Formula & Symmetry & Case & Functional & Remark & Result \\
\hline
alpha-Al2O3 & R-3c & Ga on Al's site next to a vacancy of O, in its lowest form at each charge & HSE & its two charges lie on unlike sites or axes; not checked against measurements & trap level Et − Ev (2+/0) 3.23 eV; rate of change with pressure of ET − EV for the (+2/0) level -16 meV/GPa; d(EC − ET)/dp, +2/0 level 67 meV/GPa \\
MgZnSe2 & P-4m2 & substitutional Ge impurity at the Mg site (Ge_Mg), chemically ordered alloy & r2SCAN+rVV10 with HSE06 band edges & the host's gap may be too narrow & trap level Et − Ev (2+/+) 1.25 eV; trap depth Ec − Et (2+/+) 1.69 eV; trap level Et − Ev (+/0) 1.57 eV; trap depth Ec − Et (+/0) 1.37 eV \\
inverse spinel zinc orthostannate & P4122 & substitutional Ni impurity at the Zn site (Ni_Zn), at the 4a Wyckoff position with 6 O nearest neighbours, average distance 2.13 Å & HSE & less sure for a partly filled d or f shell; the host's gap may be too narrow; this method missed its lab check & trap level Et − Ev (2+/+) 0.42 eV; trap depth Ec − Et (2+/+) 2.89 eV; trap level Et − Ev (+/0) 0.97 eV; trap depth Ec − Et (+/0) 2.34 eV \\
germanium-I & - & substitutional N atom adjacent to O in an interstitial position (N_Ge–O_i), net spin moment: 1 μB for charge 0, 0 μB for charge -1 & HSE & - & trap level Et − Ev (0/-) 0.35 eV; trap depth Ec − Et (0/-) 0.44 eV \\
Al7BN8 & Cm & Re on Al's site, an ordered alloy, on the 4b site with 4 N neighbours at a mean 1.90 Å & HSE & spin-orbit coupling matters here, and is left out; less sure for a partly filled d or f shell; a charge may not be stable; the carriers may be the host's own; the host's gap may be too narrow & trap level Et − Ev (2-/3-) 4.95 eV; trap depth Ec − Et (2-/3-) 0.09 eV \\
single Ge impurity atom in H-free SiOC glass with 9% C & - & average of the lowest-energy sites of the cells & DD-PBE0 on r2SCAN geometries & not checked against measurements; the glass is a bond-switching model; a charge between them is left out, as it didn't stay on the guest & trap level Et − Ev (2+/0) 3.65 eV \\
Si2CN4 & Aea2 & Cu on C's site & DD-RSH-CAM & less sure for a partly filled d or f shell; the carriers may be the host's own; a charge may not be stable; this method missed its lab check & trap level Et − Ev (2-/3-) 5.19 eV; trap depth Ec − Et (2-/3-) 2.27 eV \\
beta-Ga2O3 & C2/m & Al on Ga's site next to a vacancy of O, on the Ga site with 6 O neighbours at a mean 2.00 Å and the O site with 3 Ga neighbours at a mean 1.87 Å, net spin 1 μB at charge +1 and 0 μB at charge 0, in a metastable form at charge +1 & r²SCAN & one charge is never the lowest (negative U); the pair isn't bound at some charges; this method missed its lab check & trap level Et − Ev (+/0) 1.17 eV; trap depth Ec − Et (+/0) 1.85 eV \\